DFT results

Within r²SCAN+U, Cu1 F8 Li2 Pb1 (Cmmm) is found to have an enthalpy of formation of -2.41 eV per atom.
Within DFT (r2SCAN), SrLa2In6 (P6/mmm) is found to have a L* of 79, a color coordinate a* of 1, a CIELAB b* of 8 and a colour coordinate C* (CIELAB) of 8.
Within DFT (r2SCAN), Bi1 Pt2 Y2 (P4/mbm) is found to have a V/N of 22.8 Å^3/atom.
Within DFT (r2SCAN), U2SnN2 (I4/mmm) is found to have a resistivity × MFP, worst axis of 66.4 ×10⁻¹⁶ Ω m² and a current spin polarisation P of -58 %.
Ca1 Ga1 H1 Si1 (P3m1) was studied in DFT (r2SCAN), where its me* (∥ ab) equals 0.23 mₑ and its c-axis electron effective mass equals 0.53 mₑ.
Within DFT (r2SCAN), Ge2 Ni5 Sr1 (Immm) is found to have an ωp of 3.49 eV, an rms band velocity at the Fermi level of 3.38 ×10⁵ m/s, a product of electrical resistivity ρ and carrier mean free path λ of 15.0 ×10⁻¹⁶ Ω m², an ωp,min of 2.88 eV, a ħω_p (max) of 4.35 eV and a ρλ along the most favorable axis of 10.5 ×10⁻¹⁶ Ω m².
Bi2 In1 Se6 Tl3 (C2/m) was studied in r²SCAN+rVV10, where its magnitude of CQ(In) equals 33.9 MHz and its highest zero-field quadrupole resonance frequency of the In nuclei equals 5.59 MHz.
Within DFT (r2SCAN), Al1 Co2 La2 Mg3 (Cm) is found to have a shear modulus of elasticity of 29.9 GPa, a Young modulus of 75.5 GPa, a Poisson's coefficient ν of 0.26, a mass per unit volume of 4.85 g/cm^3, a bulk modulus of 52.8 GPa and a universal anisotropy index A^U of 1.0.
Within DFT (r2SCAN), low-temperature monoclinic BaBiO3 (P21/c) is found to have an electron band mass of 0.26 mₑ.
Ag3 Cu1 Zn4 (P4/mmm) was studied in DFT (r2SCAN), where its interband ε2 at 0.5 eV equals 56, its interband ε2 at 0.75 eV equals 17, its interband ε2 at 1 eV equals 5.5, its interband ε2 at 1.25 eV equals 2.4, its interband ε2 at 1.5 eV equals 1.4 and its interband ε2 at 2 eV equals 5.4.
Zr6CoZn (I4/mmm) was studied in DFT (r2SCAN), where its volume magnetization μ0M equals 0.081 T and its spin polarization ratio at the Fermi level equals 7 %.
Fe3 Ti4 V1 (P4/mmm) was studied in DFT (r2SCAN), where its enthalpy of formation equals -0.16 eV per atom.